{"compound": "the gas-phase reaction AlH2Cl → AlCl + H2", "method": "ωB97M(2)//PBE0-D3(BJ)", "remark": "the same calculation in ωB97M-V missed its lab check on main-group barriers; the program warned about an electronic state", "activation enthalpy ΔH‡ at 298 K, one step [kJ/mol]": 334.7}
{"compound": "the gas-phase reaction MoF5 + NH3 → MoF4(NH2) + HF", "method": "ωB97M(2)//PBE0-D3(BJ)", "remark": "not checked against measurements; the reactants first form a complex; the barrier from the reactants' complex may be much higher", "enthalpy of activation at 298 K (one step, relative to separated reactants) [kJ/mol]": -2.8}